DFT results

beta-YPS [C2/m], (110) surface, 16.3 Å thick film by DFT-PBEsol -> conduction band minimum below the vacuum level 2.14 eV
corundum-type diindium trioxide, (0001) surface, 9.7 Å thick film by DFT (r2SCAN) -> conduction band minimum below the vacuum level 4.82 eV; vs expt.: In2O3 (Ia-3): electron affinity = 4.45 eV